trigonal HgBiAs (P3m1, no. 156), (11-20)-oriented surface, d_slab = 8.2 Å / PBEsol / theoretical lowest direct band-gap energy E_dir 0.296 eV
TaW4Mo4, (100)-oriented film, ~10 Å thick, indexed on the ordered crystal's axes, outermost Mo replaced by Nb / r2SCAN / DOS within ~0.2 eV of EF 0.663 states/eV per atom
orthorhombic Cr2O3 (Immm, no. 71), (010)-oriented surface, d_slab = 7.7 Å / MACE-MPA-0 (machine-learned potential) (remark: not the ground state) / γ_surf 1.31 J/m2
rhombohedral BaNi2P2O8 (R-3, no. 148), P-site Sn (SnP), 1 of 8 replaced / r2SCAN (remark: not the ground state) / net spin magnetisation per cell 15 Bohr magnetons / maximum local spin moment 1.685 Bohr magnetons
rhombohedral Rb2FeSe2O6 (R-3m, no. 166), neutral interstitial O (O_i), 44-atom cell, chemical potentials of the pure elements / PBEsol / formation enthalpy -0.87 eV
TiRh2Si (I4/mmm), neutral Ti-on-Si antisite, 32-atom cell, from the pure elements / r2SCAN+SOC (remark: doubtful: it includes the strain energy of another functional's geometry) / formation enthalpy 0.82 eV
monoclinic MgCd2S2Se (Cm, no. 8), neutral interstitial S (S_i), calculated in a cell of 36 atoms / HSE06 / theoretical largest Eg near the Fermi energy 2.120 eV / theoretical HOMO-LUMO energy gap ΔEHL 2.120 eV
trigonal Pt2Ge (P31m, no. 157), Ge-site Rh (RhGe) (site 1 of 2), 1 of 9 replaced / HSE06 / substitutional energy 3.28 eV
orthorhombic SmScO3 (Pnma, no. 62), (100)-oriented surface, d_slab = 5.7 Å / PBEsol / work function Φ 4.73 eV
orthorhombic ordered Cs0.2Rb0.8I (Immm, no. 71), (001)-oriented surface, d_slab = 13.0 Å / PBEsol / theoretical energy gap 3.44 eV
cubic MgBe3Te4 (P-43m, no. 215) / r2SCAN+rVV10 / effective mass of electrons 0.41 m₀
Zr2N2O (I4/mmm), (100) surface, 8.0 Å film / HSE06 / ionization potential (IP) 5.37 eV